Simulation summary

1. Os₂Al₃ [I4/mmm], ideal stoichiometry: RPBE + transition-state theory with r2SCAN vibrations (remark: the same calculation in r2SCAN missed its lab check on diffusion in compounds; uses lower magnetic states in which it wasn't relaxed; a lower path may exist) Arrhenius activation energy at 300 °C of the net-transport (not tracer) diffusivity of Al (in the basal plane) 3.04 eV, log10 of the net-transport (not tracer) diffusivity of Al in cm²/s at 100 °C (in the basal plane) -42.4, log10 of the net-transport (not tracer) diffusivity of Al in cm²/s at 300 °C (in the basal plane) -28.0, log10 of the net-transport (not tracer) diffusivity of Al in cm²/s at 400 °C (in the basal plane) -24.1